MoSi2 (molybdenum disilicide) [I4/mmm], Ge impurity, rich limits set by the pure elements or spontaneous vacancies, ignoring other compounds by DFT-r2SCAN (remark: this method missed its lab check; may not be converged with the cell's size; this route is in doubt) -> equilibrium activation energy of diffusion by Si vacancies, from its most stable site (Mo-rich) 2.20 eV, equilibrium activation energy of diffusion by Si vacancies, from its most stable site (Si-rich) 2.91 eV
TiSi2 (titanium disilicide) [Fddd], Ga impurity, rich limits set by the pure elements or spontaneous vacancies, ignoring other compounds by DFT-r2SCAN (remark: this method missed its lab check) -> equilibrium activation energy of diffusion by Si vacancies, from its most stable site (Ti-rich) 2.19 eV, equilibrium activation energy of diffusion by Si vacancies, from its most stable site (Si-rich) 2.98 eV
CoSi2 (cobalt disilicide) [Fm-3m], Na impurity, rich limits set by the pure elements or spontaneous vacancies, ignoring other compounds by DFT-r2SCAN (remark: this method missed its lab check; this route is in doubt) -> equilibrium activation energy of diffusion by Si vacancies, from its most stable site (Co-rich) 2.46 eV, equilibrium activation energy of diffusion by Si vacancies, from its most stable site (Si-rich) 3.55 eV
TaSi2 [P6222], dissolved Li, rich limits set by the pure elements or spontaneous vacancies, ignoring other compounds by DFT-r2SCAN (remark: this method missed its lab check; this route is in doubt) -> equilibrium activation energy of diffusion by Si vacancies, from its most stable site (Ta-rich) 2.12 eV, equilibrium activation energy of diffusion by Si vacancies, from its most stable site (Si-rich) 2.81 eV
WSi2 (tungsten disilicide) [I4/mmm], Mg impurity, rich limits set by the pure elements or spontaneous vacancies, ignoring other compounds by DFT-r2SCAN (remark: this method missed its lab check; may not be converged with the cell's size; this route is in doubt) -> equilibrium activation energy of diffusion by Si vacancies, from its most stable site (W-rich) 2.56 eV, equilibrium activation energy of diffusion by Si vacancies, from its most stable site (Si-rich) 3.03 eV
NiSi (nickel monosilicide) [Pnma], Sn impurity, rich limits set by the pure elements or spontaneous vacancies, ignoring other compounds by optB86b-vdW on r2SCAN geometries (remark: the same calculation in r2SCAN missed its lab check; this route is in doubt) -> equilibrium activation energy of diffusion by Si vacancies, from its most stable site (Ni-rich) 1.93 eV, equilibrium activation energy of diffusion by Si vacancies, from its most stable site (Si-rich) 2.91 eV